Calculated properties

Within optB88-vdW//rev-vdW-DF2, Ru(cymene)(chd)(a) → Ru(cyclo[C(CH(CH2)(CH3))CHCHC(CH3)CHCH])(chd)(a) + H(a) on the Ru(10-15) facet precovered by CO at 5.9 per nm² (1.69 nm² cell, chd: 1,3-cyclohexadiene, cymene: p-cymene) (remark: the same calculation in rev-vdW-DF2 missed its lab check on clean surfaces' barriers; an adsorbate's ring lies on the surface, and has nearly left its metal) is found to have an activation barrier from the adsorbed reactant of 0.99 eV.
Within RPBE//rev-vdW-DF2, the reaction Rh(EtCp)(chd)* → Rh(cyclo[CH2CHCHCHCHCH])(EtCp)* + H* on Rh(211) precovered with 7.9 O per nm² (1.78 nm² cell, chd: 1,3-cyclohexadiene) (remark: the layer rearranges into a higher form than its reference, and a lower one may exist; an adsorbate's ring lies on the surface, and has nearly left its metal; the reactant is unbound in this method, so this means little) is found to have an activation barrier from the adsorbed reactant of 1.40 eV.